Computed values

HSE06 run on Pt5ZnAs (P4/mmm), neutral B interstitial, 28-atom cell, from the pure elements (remark: doubtful: it includes the strain energy of another functional's geometry) finished: defect formation enthalpy ΔHf = 0.1 eV
HSE06 run on Cu3Au-type ScIr3, Nb_Sc defect, 1 out of 8 finished: mean density of states in a window of roughly ±0.4 eV centred on EF = 0.700 states/eV per atom
r2SCAN run on Co3PdNi2 (101) surface (P4/mmm), 7.3 Å thick (remark: doubtful: it includes the strain energy of another functional's geometry) finished: E_surf = 2.2 J/m2
PBEsol run on Y3Pt2Ga4 (C2/m) finished: formation enthalpy = -1.0 eV per atom